Calculated properties

We ran PBE on Ga6Al2CaBa (No. 21) (remark: doubtful) and found that its energy relative to the composition-weighted average of BaCaAl8 and BaCaGa8 in their Cmmm forms is -8.612 meV/atom.